Calculated properties

With PBE, we obtain for AlGaInP3 (space group Cm) a mean distance from the P site to its 4 nearest neighbours of 2.449 Å.
Calculations on TaPO (space group P21/c) with PBEsol yield a mean distance from the P site to its 4 nearest neighbours of 2.536 Å.
With PBE, we obtain for AlGaPSb (space group Pm) a mean distance from the P site to its 4 nearest neighbours of 2.421 Å.
With PBEsol, we obtain for InGaP2 (space group Cm) a mean distance from the P site to its 4 nearest neighbours of 2.451 Å.
Calculations on In3AlGaP5 (space group Cm) with PBEsol yield a mean distance from the P site to its 4 nearest neighbours of 2.472 Å.
With PBE, we obtain for Ga4P3F3 (space group C2) a mean distance from the P site to its 4 nearest neighbours of 2.395 Å.
Calculations on Al2In6N7P (space group Cm) with PBE yield a mean distance from the P site to its 4 nearest neighbours of 2.440 Å.
Calculations on AlGa2In3P6 (space group C2) with PBEsol yield a mean distance from the P site to its 4 nearest neighbours of 2.453 Å.
With PBEsol, we obtain for Ga2AlInAsP3 (space group Cm) a mean distance from the P site to its 4 nearest neighbours of 2.408 Å.